{"compound": "SiO2", "space_group": "P42/mnm", "system": "rutile-type structure, in tension along [110], other stresses relaxed", "method": "RPBE", "true stress at 1% tensile strain [GPa]": 4.35, "true stress at 2.5% tensile strain [GPa]": 9.98}
{"compound": "splitting of surface-bound HCHO into surface-bound HCO and one H adatom on Mo(110) with C6H5C2H5 preadsorbed at an areal density of 1.7 nm⁻²", "system": "1.75 nm² cell, PhEt: ethylbenzene", "method": "harmonic transition-state theory on RPBE//rev-vdW-DF2", "remark": "the search may have missed a lower arrangement of the layer; any barrier to entering the layer is left out", "log10 of the reactive sticking coefficient at 300 °C, neglecting site blocking by the layer": 0.0}
{"compound": "reactant complex of the gas-phase protolysis Cu(dmap)2 + CH3CH(CH3)OH → Cu(CH3CH(CH3)O)(dmap) + Hdmap", "system": "doublet; Hdmap: 1-dimethylamino-2-propanol, dmap: 1-dimethylamino-2-propoxide", "method": "PW6B95-D3(BJ)//ωB97X-D3(BJ)", "remark": "not checked against measurements", "ΔH_298 with respect to the isolated reactants [kJ/mol]": -48.9}
{"compound": "fluorinated (-111) surface of monoclinic HfO2 with 18.3 F atoms per nm²", "system": "surface F atom (bonded to Hf, and to Ti of the adsorbate; level with the adsorbate-free surface's top heavy atom; one of 2 alike) beside intact adsorbed TiCl4, adsorbed at an areal density of 0.76/nm²", "method": "HSE06 ΔSCF on r²SCAN+rVV10 geometries", "remark": "its lab check passed, but had no case like this; the surface is metastable, as it has a lower form; partly dissociated, with a bond stretched by over 18%; a bond of the surface opens", "binding energy Eb of the fluorine 1s level with respect to the vacuum level of the surface without adsorbates (calibrated to one measured line) [eV]": 692.04}
{"compound": "bare (100)-oriented germanium surface with asymmetric dimers in a primitive (2×2) pattern", "system": "surface Ge atom (bonded to 3 Ge, and to Cl of the adsorbate; 0.5 Å below the adsorbate-free surface's top heavy atom) beside the adsorbed product of the step AlCl3 → AlCl2* + Cl*, adsorbed at an areal density of 0.78/nm²", "method": "r²SCAN on r²SCAN+rVV10 geometries", "remark": "the product may have lower forms", "Bader charge on Ge in the ground state [e]": 0.48, "QTAIM charge of Ge in the presence of the core hole, including the hole's charge [e]": 0.23}
{"compound": "anatase titanium dioxide", "space_group": "I4_1/amd", "system": "Zn_Ti center, total magnetization (μB): 1 for q = -1, 0 for q = -2", "method": "HISS + one-dimensional multiphonon theory with HSE06 coupling", "remark": "one charge is never the lowest (negative U); other routes probably dominate; such values missed their lab check badly, and real capture can be far faster", "direct multiphonon-emission cross section for conduction-band electron capture at 300 K, q = -1 [cm²]": 2.8e-21}
{"compound": "gaseous YCp2(SH)⁺", "system": "doublet, cation of: bis(cyclopentadienyl)(sulfanyl)yttrium", "method": "ωB97X-D3(BJ)", "minimum Y–C distance between central atom and ligand [Å]": 2.556, "max. central atom-ligand distance d(Y-C) [Å]": 2.640, "interatomic distance d(Y-S) [Å]": 2.670, "∠Cp–Y–Cp [degrees]": 138, "smallest Cp–Y–S bond angle [degrees]": 92, "widest Cp-Y-S bond angle [degrees]": 129}
{"compound": "breaking of the Ga-O bond by H3PO4(aq) in gallium silicate modeled as the cluster Ga(OH)2(H2O)-OSi(OH)3", "system": "3 additional explicit water molecules, 1 M etchant, pathway in which the metal first binds the incoming group", "method": "LC-ωPBE-D3(BJ)/SMD//B3LYP-D4", "remark": "this method missed its lab check; includes the metal's uptake of water; the metal may hold too few waters; forms with a further bridge, which can be much lower, were left out", "relative Gibbs energy of the post-reaction complex (25 °C, separated reactants as zero) [kJ/mol]": -19.4}